Within r2SCAN, monoclinic ZnMg2Ca2 (C2/c) is found to have a distance between the nearest magnesium and zinc atoms of 2.85 angstrom and a distance between the nearest calcium and zinc atoms of 3.18 angstrom.